freestanding HfO2 membrane with (011) faces and 4 cation layers, derived from the polar oIII polymorph (Pca2_1), bulk polarization along c, pristine surfaces | r²SCAN+rVV10 (remark: not checked against measurements; it may have no barrier to the lower form; only metastable) | mean bond length of O bound to 2 cations (at the polarization's positive face): 1.99 Å | mean Bader charge of O bound to 2 cations (at the polarization's positive face): -1.26 e | mean bond length of O bound to 3 cations (at the polarization's positive face): 2.13 Å | mean Bader charge of O bound to 3 cations (at the polarization's positive face): -1.33 e